elementary step CH$_2$NC(CH$_3$)NC* + * → CHNC(CH$_3$)NC* + H* on Ru(10$\bar{1}$5) by rev-vdW-DF2 (remark: this method missed its lab check) -> activation barrier from the adsorbed reactant 0.61 eV